Simulation summary

Crystal & Space group & System & Theory & Result \\
\hline
monoclinic HfO$_2$ & P2$_1$/c, monoclinic & Nb$_\text{Hf}$-Y$_\text{Hf}$ complex, charge +1, spin 1/2, about C1 symmetry, nucleus: Hf with 7 O at 2.03 to 2.29 Å, 2.14 Å from the atom with the most spin & HSE06 & net spin on the atom (in its Voronoi cell) -0.014 electrons; net s spin on the atom (in its PAW sphere) -0.001 electrons; net p spin on the atom (in its PAW sphere) -0.001 electrons; net d spin on the atom (in its PAW sphere) -0.014 electrons \\
4H-SiC & P6$_3$mc, hexagonal & B$_\text{C}$-P$_\text{Si}$ complex, 4H polytype, charge +1, spin 1/2, on the quasi-cubic site of C and the quasi-cubic site of Si, about C1 symmetry, nucleus: P with 3 C at 1.82 Å and 1 B at 1.87 Å, part of the defect, 1.87 Å from the atom with the most spin & PBEsol on HSE06 geometries & net spin on the atom (in its Voronoi cell) 0.007 electrons \\
ordered Hf$_{0.5}$Zr$_{0.5}$O$_2$ & Pc, monoclinic & F$_\text{O}$-La$_\text{Hf}$ complex, polar orthorhombic phase, Hf and Zr in alternate (001) planes, charge -1, spin 1/2, on the O site with 1 Hf and 2 Zr at a mean 2.11 Å, about C1 symmetry, nucleus: La with 7 O at 2.21 to 2.82 Å and 1 F at 2.44 Å, part of the defect, 3.83 Å from the atom with the most spin & DD-PBE0 on HSE06 geometries & net spin on the atom (in its Voronoi cell) 0.003 electrons \\
Si & - & Zn$_\text{Si}$-Ni$_\text{i}$ complex, charge -1, spin 1/2, about Cs symmetry, nucleus: Ni with 5 Si at 2.30 to 2.34 Å and 1 Zn at 2.38 Å, part of the defect and with the most spin & PBEsol on HSE06 geometries & net spin on the atom (in its Voronoi cell) 0.149 electrons \\